Within DFT (PBEsol), the (010) facet of orthorhombic InScYN3 [Imm2] (7.1 Å film) is found to have an electron affinity χ of 2.7 eV. Within DFT (PBE), W7Ta [P-4m2] is found to have a volume per atom of 17 A^3/atom.